hexagonal LaCu [P63/mmc, hexagonal], in the unit cell of LaIr by WC → density of states within about 0.2 eV of the Fermi level 1.317 states/eV per atom
rhombohedral LaPt2Si [R-3m, rhombohedral] by r2SCAN+SOC → density of states within about 0.2 eV of the Fermi level 0.418 states/eV per atom, mean Fermi velocity 5.938 10⁵ m/s
cubic Ti6PtGa [Pm-3, cubic] by LDA+SOC → density of states within about 0.2 eV of the Fermi level 1.347 states/eV per atom
monoclinic NbPt [P2/m, monoclinic] by HSE06 hybrid DFT → density of states within about 0.2 eV of the Fermi level 0.374 states/eV per atom
orthorhombic MgAuZn [Imma, orthorhombic] by GGA-PBEsol → density of states within about 0.2 eV of the Fermi level 0.252 states/eV per atom, Drude plasma energy (mean over directions) 6.348 eV, resistivity times mean free path, ρλ (mean over directions) 12.97 10⁻¹⁶ Ω m²
tetragonal Pt3Cu [I4/mmm, tetragonal], in the unit cell of Co3Cu by r2SCAN meta-GGA → density of states within about 0.2 eV of the Fermi level 0.787 states/eV per atom, mean Fermi velocity 3.860 10⁵ m/s
rhombohedral Cd4MgTe5 [R-3m, rhombohedral] by optB88-vdW → density of states within about 0.2 eV of the Fermi level 0.414 states/eV per atom
tetragonal AuCu2SiS4 [I-42m, tetragonal] by HSE06 hybrid DFT → density of states within about 0.2 eV of the Fermi level 0.495 states/eV per atom
orthorhombic TiIr [Cmmm, orthorhombic], biaxially strained by -0.75% in the (001) plane by GGA-PBEsol → density of states within about 0.2 eV of the Fermi level 0.767 states/eV per atom, mean Fermi velocity 3.778 10⁵ m/s, energy relative to the unstrained cell 2.359 meV/atom, mean in-plane stress, positive in tension -3.477 GPa
tetragonal RhSn2 [I4/mcm, tetragonal] by vdW-DF-cx → density of states within about 0.2 eV of the Fermi level 0.413 states/eV per atom
tetragonal nickel monosilicide [P4/nmm, tetragonal] by LAK → density of states within about 0.2 eV of the Fermi level 0.278 states/eV per atom, mean Fermi velocity 5.869 10⁵ m/s
tetragonal Mg2Pt4Ag2B [I4/mmm, tetragonal] by HSE06 hybrid DFT → density of states within about 0.2 eV of the Fermi level 0.204 states/eV per atom
Sc3Bi2Se [Immm], on the lattice of Sc3Sb2Se by GGA-PBEsol → density of states within about 0.2 eV of the Fermi level 0.402 states/eV per atom
L21 Cu2ZnAl by HSEsol → density of states within about 0.2 eV of the Fermi level 0.144 states/eV per atom
YCoIn5 [P4/mmm] by MS1 → density of states within about 0.2 eV of the Fermi level 0.346 states/eV per atom
hexagonal magnesium diboride by vdW-DF3-opt2 → density of states within about 0.2 eV of the Fermi level 0.233 states/eV per atom, mean Fermi velocity 8.404 10⁵ m/s